Computed values

| compound | symmetry | method | remark | result |
|---|---|---|---|---|
| YbHfWO6 | P4mm | PET-OMat-S (machine-learned potential) | - | atomic volume 14 Å^3/atom |
| orthorhombic ordered Hf0.5Ti0.5N | Pmmn | PBE | without LO-TO splitting | ω_max(Γ) 557 cm^-1 |